monoclinic Ga2O3, complex of lithium on the gallium site and aluminum on the gallium site, charge 0, spin 1, on the Ga site with 4 O at a mean 1.84 Å and the Ga site with 6 O at a mean 2.00 Å, about C1 symmetry, nucleus: Ga with 4 O at 1.81 to 1.90 Å, 4.69 Å from the atom with the most spin
functional: DD-PBE0 on HSE06 geometries
nuclear quadrupole coupling constant (NQCC) of gallium-69: -23.8 MHz
atomic spin population (Voronoi partitioning): -0.007 electrons

wurtzite GaN (P63mc), K on Ga's site, charge 0, spin 1, about Cs symmetry, nucleus: Ga with 4 N at 1.92 to 1.96 Å, 1.96 Å from the atom with the most spin, mean of 2 alike
functional: DD-PBE0 on HSE06 geometries
nuclear quadrupole coupling constant (NQCC) of gallium-69: 18.8 MHz
atomic spin population (Voronoi partitioning): -0.003 electrons